First-principles data

Formula  Symmetry  System  Functional  Remark  Result
SrRuO3  I4/mcm  -2% biaxial strain in the (001) plane  MACE-MPA-0 (machine-learned potential)  -  energy relative to the unstrained structure 5.643 meV/atom; average in-plane stress (tensile positive) -3.687 GPa
NiSc  No. 221  +1.5% equibiaxial strain in (001)  MS2  doubtful: the k-mesh, or the interpolation on it, may be too coarse  DOS near E<sub>F</sub> (about ±0.2 eV) 0.662 states/eV per atom
wurtzite InN  P63mc  +0.8% uniaxial strain along [0001]  PBEsol+D3(BJ)  -  energy relative to the unstrained structure 0.494 meV/atom; stress along the uniaxial loading direction (positive for tension) 1.411 GPa
SrCaTiSnO<sub>6</sub>  No. 82  -1% equibiaxial strain in (100)  LDA  doubtful  electron band mass 0.66 m0